DFT results

We ran revTPSS on Sc₃In₂AlN₆ (No. 8) and found that its computed band gap is 1.36 eV.
We ran GGA-PBEsol on Re₂S₃Te (No. 156) (on the lattice of Nb2S3Te) and found that its computed band gap is 0.00 eV.
When Cd₂Hg₂ZnSe₅ (No. 44) is calculated with r2SCAN0, the computed band gap is 1.72 eV.
We ran PBE0 on InGaAlP₃ (No. 20) and found that its computed band gap is 2.90 eV.
We ran PBEsol0 on cubic BTO (No. 221) and found that its computed band gap is 3.77 eV. In experiments on BaTiO3 (Pm-3m), the band gap is 3.41 eV (thermal gap from high-temperature equilibrium conductivity (above 600 C), conductivity minimum vs PO2).
We ran GGA-PBE on wurtzite gallium arsenide and found that its computed band gap is 0.16 eV. As measured, GaAs (phase not stated) has a band gap of 1.43 eV (near room temperature).
We ran GGA-PBE on SiGeN₂O (No. 4) (-1% biaxial strain in the (100) plane) and found that its computed band gap is 3.96 eV.
When Ge₄STe₃ (No. 6) is calculated with GW (G0W0@PBE) (remark: doubtful), the computed band gap is 0.25 eV.
We ran MS2 on VNbSe₄ (No. 65) (-2% biaxial strain in the (001) plane) and found that its computed band gap is 0.00 eV.
When MgZnS2 (R-3m) is calculated with HSE06@PBE, the computed band gap is 2.18 eV.
We ran GGA-PBE on MnS (R-3m) (+1.6% biaxial strain in the (0001) plane, other dimensions held) and found that its computed band gap is 0.64 eV.
We ran LDA on GeC (P63/mmc) (at 1 GPa) and found that its computed band gap is 0.00 eV.